crystal  space group  method  CIE L*  redness (a*)  yellowness (b*)  C*
SbAs  No. 12  r²SCAN+rVV10  77  -1  0.00  1
YRh₂Cu₃  No. 191  r2SCAN  82  0.00  2  2
V₃CoNi₄  No. 139  r2SCAN  84  0.00  0.00  0.00
Y₂RhSi₃  No. 69  r2SCAN  73  4  2  5
Ir₂ZrAl  No. 123  r2SCAN  73  -1  -3  3
MgCu₈Ga₃  No. 156  r2SCAN  89  0.00  6  6
PtCu₂Sn₈  No. 12  r2SCAN  86  0.00  1  1
Mg₄InGa₃  No. 123  r2SCAN  87  30  -2  30